Calculated properties

compound, space group, case, theory, average outward relaxation of the first-neighbor shell around the defect [angstrom], largest atomic shift in the host crystal [angstrom]
CdZn5S5Se, P3m1, "neutral Zn vacancy (site 1 of 5), 36-atom cell", PBE, -0.032, 0.201
SnGeSi10, Cm, "neutral Si vacancy (site 2 of 6), 36-atom cell", r2SCAN, -0.210, 0.677